Simulation summary

| formula | case | method | remark | stable charge state at the VBM of 4H-SiC [e] | stable charge q for a Fermi energy at the 4H-SiC conduction-band edge [e] |
|---|---|---|---|---|---|
| Si dangling bond (backed by three C) with added SH near the interface of Al2O3 on 4H-SiC(0001) | 0.9 Å into the 4H-SiC from interface 1, the Si face, (0001), of 4H-SiC against Al2O3 | TASK | one site in one model; shallow levels aren't counted; a lower structure may be missing; the passivant also bonds to other atoms; the passivant doesn't stay bonded at the defect; the defect moves or rebonds away from this site; a nearby site is lower; a lower state of another sort isn't counted; its depth differs with its charge | 2 | 0.00 |